First-principles data

an extra In atom in hydrogenated amorphous silicon, with 10% H, mean over cells' lowest sites
functional: r2SCAN
remark: not checked against measurements; a learned potential made the glass; charge or spin leaves the guest in some cells; inside a band
transition level above valence band (+3/+1): -0.31 eV

P replacing one S atom in isolated 1L puckered SnS
functional: dielectric-dependent range-separated hybrid r2SCAN
remark: such values missed their lab check
transition level above valence band (+1/0): 1.08 eV
transition level below conduction band (+1/0): 2.00 eV
transition level relative to the vacuum level (+1/0): -4.59 eV
transition level above valence band (0/-1): 1.15 eV
transition level below conduction band (0/-1): 1.94 eV
transition level relative to the vacuum level (0/-1): -4.52 eV

HfZrO4 in Cmmm, Sb on Zr's site
functional: DD-RSH-CAM
remark: this method missed its lab check
transition level above valence band (+1/-1): 4.36 eV
transition level below conduction band (+1/-1): 2.09 eV

diamond cubic silicon, substitutional Te impurity (Te(Si)), total spin moment of 1 μB in the +1 charge state and 0 μB in the 0 charge state
functional: DD-r2SCAN
transition level above valence band (+1/0): 0.97 eV
transition level below conduction band (+1/0): 0.18 eV
measured: Si (Fd-3m): defect level below the conduction band 198.8 meV, or 0.1988 eV (for Te, neutral substitutional donor, ground state 1s(A1)), defect level below the conduction band 202 meV (for Te, donor, thermal ionisation energy)

HfO2 in Pca21, Ta on Hf's site
functional: HSE06
remark: spin-orbit coupling matters here, and is left out; less sure for a partly filled d or f shell; the host's gap may be too narrow; this method missed its lab check
transition level above valence band (+1/0): 4.68 eV
transition level below conduction band (+1/0): 1.39 eV
transition level above valence band (0/-1): 5.16 eV
transition level below conduction band (0/-1): 0.91 eV
transition level above valence band (-1/-3): 5.32 eV
transition level below conduction band (-1/-3): 0.76 eV

V_S–V_S (adjacent, same plane) in free-standing 1T-HfS2 monolayer
functional: rev-vdW-DF2
remark: a shallow level, mostly set by the cell's size; depends on the cell's size; such values missed their lab check
transition level above valence band (+2/+1): 0.63 eV
transition level below conduction band (+2/+1): 0.59 eV
transition level relative to the vacuum level (+2/+1): -5.88 eV
transition level above valence band (+1/0): 0.98 eV
transition level below conduction band (+1/0): 0.24 eV
transition level relative to the vacuum level (+1/0): -5.53 eV

monoclinic zirconia in #14, La on the Zr site (La(Zr))
functional: HSE06
remark: less sure for a partly filled d or f shell; the host's gap may be too narrow; not checked against measurements
transition level above valence band (+1/-1): 0.96 eV
transition level below conduction band (+1/-1): 4.30 eV

bixbyite indium oxide in #206, complex of F on the O site and C on the O site (F(O)–C(O)), global-minimum configuration found for each charge state
functional: HSE06
remark: its two charges lie on unlike sites or axes; not checked against measurements
transition level above valence band (+1/-1): 2.54 eV
pressure coefficient of the transition level's height above the valence band (+1/-1): 11 meV/GPa
pressure coefficient of the transition level's depth below the conduction band (+1/-1): 26 meV/GPa

cubic strontium titanate, Ru at an interstitial site (Ru(i))
functional: r2SCAN with HSE06 band edges
remark: a lower state may be missing; less sure for a partly filled d or f shell; the host's gap is unsure
transition level above valence band (+4/+3): 0.90 eV
transition level below conduction band (+4/+3): 2.43 eV
transition level above valence band (+3/+1): 2.03 eV
transition level below conduction band (+3/+1): 1.30 eV
transition level above valence band (+1/0): 2.52 eV
transition level below conduction band (+1/0): 0.82 eV

interstitial O in a non-crystalline In-Ga-Zn mixed oxide (In:Ga:Zn = 4:2:3 by moles of metal), local structure when q = 0: peroxide unit, one O bound to Ga/Zn at 1.92/2.08 Å, the other to Zn/Zn at 1.94/1.99 Å
functional: HSE06
remark: a learned potential made the glass; not checked against measurements, and a related check on crystals missed; one site in one model
transition level above valence band (0/-2): 1.44 eV

Re_Mo defect in a free-standing 2H-MoTe2 monolayer
functional: HSE06
remark: such values missed their lab check
transition level above valence band (+1/0): 0.83 eV
transition level below conduction band (+1/0): 0.74 eV
transition level relative to the vacuum level (+1/0): -4.39 eV
transition level above valence band (0/-1): 1.35 eV
transition level below conduction band (0/-1): 0.22 eV
transition level relative to the vacuum level (0/-1): -3.87 eV

4H-silicon carbide in #186, Al on the C site (Al(C)), substitutional site 2b, coordination number 4 with Si ligands, mean bond length at the site 1.88 Å
functional: r2SCAN with HSE06 band edges
remark: a lower state may be missing; an unsure finite-size correction; a charge may not be stable; the host's gap may be too narrow; this method missed its lab check
transition level above valence band (+3/+2): 0.68 eV
transition level below conduction band (+3/+2): 2.46 eV